[r²SCAN] wurtzite-derived Mg2SbN3, [001] axis strained uniaxially by -2.4%: energy relative to the unstrained structure = 3.668 meV/atom, axial stress under uniaxial loading (tensile positive) = -3.350 GPa
[MACE-MPA-0 (machine-learned potential)] B5N2P2As (I-4m2), -2% uniaxial strain along [001]: energy relative to the unstrained structure = 2.120 meV/atom, axial stress under uniaxial loading (tensile positive) = -3.548 GPa
[LDA] Cu4SnSiS6 (Cm), -3.6% equibiaxial strain in (001): energy relative to the unstrained structure = 24.86 meV/atom, mean in-plane stress (negative in compression) = -6.294 GPa
[r²SCAN] Mg3VO4 (P2/c), -3.6% biaxial strain in the (100) plane, other dimensions held (remark: doubtful: two programs disagree under PBEsol): energy relative to the unstrained structure = 34.85 meV/atom
[SevenNet-l3i5 (machine-learned potential)] HoCo3B2 (P6/mmm), +3% uniaxial strain along [11-20], other dimensions held: energy relative to the unstrained structure = 9.518 meV/atom, axial stress under uniaxial loading (tensile positive) = 9.093 GPa
[GGA-PBEsol] MgZn5S4Se2 (P3m1), +2% equibiaxial strain in (0001): energy relative to the unstrained structure = 6.778 meV/atom, mean in-plane stress (negative in compression) = 2.548 GPa
[GGA-PBEsol] SrClBr (R-3m), +1% equibiaxial strain in (11-20): energy relative to the unstrained structure = 0.825 meV/atom, mean in-plane stress (negative in compression) = 0.432 GPa
[rVV10] Bi4As2Se3 (P-3m1), [1-100] axis strained uniaxially by -3%: energy relative to the unstrained structure = 5.824 meV/atom, axial stress under uniaxial loading (tensile positive) = -2.101 GPa